Calculated properties

- Cu2RbFrTe2 [Cm, no. 8]: r2SCAN+rVV10 shifted to the HSE06 gap refractive index at long wavelengths 2.38, electronic permittivity 5.68, refractive index at 589 nm 2.62, birefringence at long wavelengths 0.434, birefringence at 589 nm 0.588, onset of direct absorption at 1 per μm 1.71 eV
- Cu2RbCs3F9 [P-3m1, no. 164]: r2SCAN shifted to the HSE06 gap refractive index at long wavelengths 2.38, electronic permittivity 5.65, refractive index at 589 nm 1.71, birefringence at long wavelengths 1.564, birefringence at 589 nm 1.317, onset of direct absorption at 1 per μm 0.90 eV
- Sr4LaO10B3 [Cm, no. 8]: r2SCAN shifted to the HSE06 gap refractive index at long wavelengths 1.71, electronic permittivity 2.91, refractive index at 589 nm 1.73, birefringence at long wavelengths 0.021, birefringence at 589 nm 0.022, Abbe number 55
- C32H34N4O2 [P-1, no. 2]: r2SCAN+rVV10 shifted to the HSE06 gap refractive index at long wavelengths 1.94, electronic permittivity 3.78, refractive index at 589 nm 2.20, birefringence at long wavelengths 0.949, birefringence at 589 nm 1.509, onset of direct absorption at 1 per μm 1.97 eV
- AgNb3O8 [Cm]: r2SCAN shifted to the HSE06 gap refractive index at long wavelengths 2.14, electronic permittivity 4.60, refractive index at 589 nm 2.22, birefringence at long wavelengths 0.132, birefringence at 589 nm 0.157, Abbe number 21
- MgTiRhAl [F-43m]: r2SCAN shifted to the HSE06 gap refractive index at long wavelengths 4.46, electronic permittivity 19.9, refractive index at 589 nm 7.68, onset of direct absorption at 1 per μm 1.84 eV, calculated onset above band gap 0.74 eV, onset of direct absorption at 10 per μm 1.89 eV
- K2PbCd2Te4 [C2/m]: r2SCAN+rVV10 shifted to the HSE06 gap refractive index at long wavelengths 2.73, electronic permittivity 7.44, refractive index at 589 nm 3.13, birefringence at long wavelengths 0.034, birefringence at 589 nm 0.031, onset of direct absorption at 1 per μm 2.36 eV
- ScSbTe [Pnma, no. 62]: r2SCAN+rVV10 shifted to the HSE06 gap refractive index at long wavelengths 5.01, electronic permittivity 25.1, refractive index at 589 nm 4.98, birefringence at long wavelengths 1.287, birefringence at 589 nm 0.053, onset of direct absorption at 1 per μm 0.78 eV
- dibismuth tetroxide [C2/c, no. 15]: r2SCAN shifted to the HSE06 gap refractive index at long wavelengths 2.41, electronic permittivity 5.82, refractive index at 589 nm 2.61, birefringence at long wavelengths 0.118, birefringence at 589 nm 0.156, onset of direct absorption at 1 per μm 2.52 eV
- GaCrTe3 [P21/m]: r2SCAN+rVV10 shifted to the HSE06 gap refractive index at long wavelengths 3.45, electronic permittivity 11.9, refractive index at 589 nm 3.98, birefringence at long wavelengths 0.334, birefringence at 589 nm 1.242, onset of direct absorption at 1 per μm 0.89 eV
- RbUO6As [C2/c, no. 15]: r2SCAN shifted to the HSE06 gap refractive index at long wavelengths 1.68, electronic permittivity 2.82, refractive index at 589 nm 1.70, birefringence at long wavelengths 0.069, birefringence at 589 nm 0.065, Abbe number 39
- Ba2P6O17 [P21, no. 4]: r2SCAN shifted to the HSE06 gap refractive index at long wavelengths 1.59, electronic permittivity 2.54, refractive index at 589 nm 1.60, birefringence at long wavelengths 0.014, birefringence at 589 nm 0.014, Abbe number 80
- C3H3F3NNaO3S [Pnma]: r2SCAN+rVV10 shifted to the HSE06 gap refractive index at long wavelengths 1.49, electronic permittivity 2.23, refractive index at 589 nm 1.50, birefringence at long wavelengths 0.044, birefringence at 589 nm 0.047, Abbe number 73
- MoFrCl6 [C2/c, no. 15]: r2SCAN+U+rVV10 shifted to the HSE06 gap refractive index at long wavelengths 2.18, electronic permittivity 4.74, refractive index at 589 nm 2.78, birefringence at long wavelengths 0.065, birefringence at 589 nm 0.338, onset of direct absorption at 1 per μm 1.45 eV
- Au2SrS2 [I41/amd, no. 141]: r2SCAN+rVV10 shifted to the HSE06 gap refractive index at long wavelengths 2.58, electronic permittivity 6.65, refractive index at 589 nm 2.81, birefringence at long wavelengths 0.043, birefringence at 589 nm 0.005, onset of direct absorption at 1 per μm 2.46 eV
- La2S6O21 [P-1, no. 2]: r2SCAN shifted to the HSE06 gap refractive index at long wavelengths 1.59, electronic permittivity 2.53, refractive index at 589 nm 1.60, birefringence at long wavelengths 0.014, birefringence at 589 nm 0.014, Abbe number 81
- C32H30Cu2N6O6 [P-1, no. 2]: r2SCAN+rVV10 shifted to the HSE06 gap refractive index at long wavelengths 1.74, electronic permittivity 3.03, refractive index at 589 nm 1.78, birefringence at long wavelengths 0.357, birefringence at 589 nm 0.393, Abbe number 27
- CdI2-type MgI2 [P-3m1]: r2SCAN+rVV10 shifted to the HSE06 gap refractive index at long wavelengths 2.07, electronic permittivity 4.27, refractive index at 589 nm 2.13, birefringence at long wavelengths 0.034, birefringence at 589 nm 0.040, Abbe number 23
- SnTl2SeS [P21/m, no. 11]: r2SCAN+rVV10 shifted to the HSE06 gap refractive index at long wavelengths 3.51, electronic permittivity 12.3, refractive index at 589 nm 3.97, birefringence at long wavelengths 0.358, birefringence at 589 nm 0.399, onset of direct absorption at 1 per μm 0.86 eV
- C2H4N8O2Zn [C2/c]: r2SCAN+rVV10 shifted to the HSE06 gap refractive index at long wavelengths 1.75, electronic permittivity 3.07, refractive index at 589 nm 1.78, birefringence at long wavelengths 0.386, birefringence at 589 nm 0.416, Abbe number 36
- TiMnGeO6 [P42nm, no. 102]: r2SCAN+U shifted to the HSE06 gap refractive index at long wavelengths 2.39, electronic permittivity 5.73, refractive index at 589 nm 2.52, birefringence at long wavelengths 0.157, birefringence at 589 nm 0.162, onset of direct absorption at 1 per μm 3.09 eV
- C16H12 [P21/c, no. 14]: r2SCAN+rVV10 shifted to the HSE06 gap refractive index at long wavelengths 1.94, electronic permittivity 3.75, refractive index at 589 nm 2.06, birefringence at long wavelengths 0.593, birefringence at 589 nm 0.805, onset of direct absorption at 1 per μm 3.51 eV
- La2H4Po [R-3m, no. 166]: r2SCAN shifted to the HSE06 gap + SOC refractive index at long wavelengths 2.83, electronic permittivity 8.00, refractive index at 589 nm 3.37, birefringence at long wavelengths 0.106, birefringence at 589 nm 0.075, onset of direct absorption at 1 per μm 1.88 eV
- zinc-blende beryllium polonide [F-43m, no. 216]: r2SCAN shifted to the HSE06 gap + SOC refractive index at long wavelengths 2.92, electronic permittivity 8.55, refractive index at 589 nm 3.33, onset of direct absorption at 1 per μm 1.78 eV, calculated onset above band gap 0.33 eV, onset of direct absorption at 10 per μm 2.78 eV
- SrAu2SnSe4 [I222]: r2SCAN+rVV10 shifted to the HSE06 gap refractive index at long wavelengths 2.78, electronic permittivity 7.72, refractive index at 589 nm 3.23, birefringence at long wavelengths 0.328, birefringence at 589 nm 0.505, onset of direct absorption at 1 per μm 2.16 eV
- C6H16I2N2Pd [C2/c, no. 15]: r2SCAN+rVV10 shifted to the HSE06 gap refractive index at long wavelengths 1.89, electronic permittivity 3.59, refractive index at 589 nm 1.99, birefringence at long wavelengths 0.250, birefringence at 589 nm 0.361, onset of direct absorption at 1 per μm 2.83 eV
- Ca[B(OH)4]2 [P-1]: r2SCAN+rVV10 shifted to the HSE06 gap refractive index at long wavelengths 1.57, electronic permittivity 2.48, refractive index at 589 nm 1.58, birefringence at long wavelengths 0.030, birefringence at 589 nm 0.031, Abbe number 93 [observed: refractive index 1.572 (frolovite, at 589 nm)]
- K2Ga2As2O7 [P-3m1]: r2SCAN shifted to the HSE06 gap refractive index at long wavelengths 1.69, electronic permittivity 2.85, refractive index at 589 nm 1.71, birefringence at long wavelengths 0.044, birefringence at 589 nm 0.051, Abbe number 36
- AmI3O9 [P21/c, no. 14]: r2SCAN shifted to the HSE06 gap refractive index at long wavelengths 1.89, electronic permittivity 3.57, refractive index at 589 nm 1.92, birefringence at long wavelengths 0.086, birefringence at 589 nm 0.092, Abbe number 39
- MoW2Te4Se2 [P3m1, no. 156]: r2SCAN+rVV10 shifted to the HSE06 gap refractive index at long wavelengths 3.70, electronic permittivity 13.7, refractive index at 589 nm 4.39, birefringence at long wavelengths 0.802, birefringence at 589 nm 1.180, onset of direct absorption at 1 per μm 1.45 eV
- FeZnMg14O16 [P4/mmm, no. 123]: r2SCAN+U shifted to the HSE06 gap refractive index at long wavelengths 1.76, electronic permittivity 3.10, refractive index at 589 nm 1.78, birefringence at long wavelengths 0.012, birefringence at 589 nm 0.014, Abbe number 49
- Ba4As2O [I4mm]: r2SCAN+rVV10 shifted to the HSE06 gap refractive index at long wavelengths 2.75, electronic permittivity 7.57, refractive index at 589 nm 3.19, birefringence at long wavelengths 0.039, birefringence at 589 nm 0.231, onset of direct absorption at 1 per μm 1.26 eV